Computed values

r2SCAN+rVV10 run on vacuum-separated ZrO2 (100) slab containing 6 cation layers and constructed from the monoclinic structure (space group P21/c), surface peroxide formed by adding 1 O to each face of the 28 Å² cell (remark: not checked against measurements) finished: mean cation Bader charge in cation layer 1 (counted from the surface, mean of both faces) = 2.59 e, mean cation Bader charge in cation layer 2 (counted from the surface, mean of both faces) = 2.66 e, mean cation Bader charge in cation layer 3 (counted from the surface, mean of both faces) = 2.67 e
r2SCAN+rVV10 run on freestanding (101)-oriented tetragonal Hf0.5Zr0.5O2 (P42/nmc) thin film with a thickness of 3 cation layers, indexed on a 3.6 × 3.6 × 5.2 Å cell, Hf and Zr in alternate planes, in-plane lattice relaxed, with areas as cut, bare (remark: not checked against measurements; the film left that phase as it relaxed, and what it became depends on the search) finished: mean cation Bader charge in cation layer 1 (counted from the surface, mean of both faces) = 2.68 e, mean cation Bader charge in cation layer 2 (counted from the surface, mean of both faces) = 2.70 e